{"formula": "Ru", "sg": "P63/mmc", "case": "hop of a single V impurity into an adjacent Ru vacancy, jump distance 2.64 Å, fractional displacement (0.33, 0.67, 0.5)", "xc": "RPBE", "remark": "not checked against measurements", "saddle-point energy relative to the initial state [eV]": 1.08}
{"formula": "Cu", "sg": "Fm-3m", "case": "hop of a single Mo impurity into an adjacent Cu vacancy, jump distance 2.53 Å, fractional displacement (0, 0.5, 0.5)", "xc": "r²SCAN", "remark": "not checked against measurements; not relaxed in its magnetic state", "saddle-point energy relative to the initial state [eV]": 0.63}
{"formula": "Al", "sg": "Fm-3m", "case": "hop of a single Ag impurity into an adjacent Al vacancy, jump distance 2.83 Å, fractional displacement (0, 0.5, 0.5)", "xc": "r²SCAN", "remark": "not checked against measurements", "saddle-point energy relative to the initial state [eV]": 0.52}
{"formula": "Ag", "sg": "Fm-3m", "case": "hop of a single V impurity into an adjacent Ag vacancy, jump distance 2.9 Å, fractional displacement (0, 0.5, 0.5)", "xc": "GGA-PBEsol", "remark": "not checked against measurements; sensitive to the k-points; not relaxed in its magnetic state", "saddle-point energy relative to the initial state [eV]": 0.74}
{"formula": "W", "sg": "Im-3m", "case": "hop of a single Ti impurity into an adjacent W vacancy, jump distance 2.74 Å, fractional displacement (0.5, 0.5, 0.5)", "xc": "GGA-PBEsol", "remark": "not checked against measurements", "saddle-point energy relative to the initial state [eV]": 1.32}
{"formula": "Au", "sg": "Fm-3m", "case": "hop of a single Zn impurity into an adjacent Au vacancy, jump distance 2.92 Å, fractional displacement (0, 0.5, 0.5)", "xc": "r²SCAN", "remark": "not checked against measurements", "saddle-point energy relative to the initial state [eV]": 0.21}
{"formula": "Ir", "sg": "Fm-3m", "case": "hop of a single Al impurity into an adjacent Ir vacancy, jump distance 2.72 Å, fractional displacement (0, 0.5, 0.5)", "xc": "r²SCAN", "remark": "not checked against measurements", "saddle-point energy relative to the initial state [eV]": 0.67}
{"formula": "Nb", "sg": "Im-3m", "case": "jump of one solute Hf atom into a neighboring Nb vacancy, 2.86 Å jump with fractional vector 0.5, 0.5, 0.5", "xc": "r²SCAN", "remark": "not checked against measurements", "saddle-point energy relative to the initial state [eV]": 0.51}
{"formula": "Mo", "sg": "Im-3m", "case": "hop of a single W impurity into an adjacent Mo vacancy, jump distance 2.73 Å, fractional displacement (0.5, 0.5, 0.5)", "xc": "RPBE", "remark": "not checked against measurements", "saddle-point energy relative to the initial state [eV]": 1.43}
{"formula": "Rh", "sg": "Fm-3m", "case": "jump of one solute Co atom into a neighboring Rh vacancy, 2.69 Å jump with fractional vector 0, 0.5, 0.5", "xc": "r²SCAN", "remark": "not checked against measurements", "saddle-point energy relative to the initial state [eV]": 1.06}